DFT results

Q: What does hybrid DFT (HSE06) give for CsRbNaScF$_{6}$ (F$\bar{4}$3m, no. 216) (remark: doubtful: it includes the strain energy of another functional's geometry)?
A: The energy of mixing from Rb2NaScF6 and Cs2NaScF6 in the Fm-3m structure is 3.005 meV/atom.